{"compound": "antiperovskite CCo3Sn", "system": "vacancy: C", "method": "two-component LDA, unrelaxed", "positron lifetime with C missing [ps]": 113}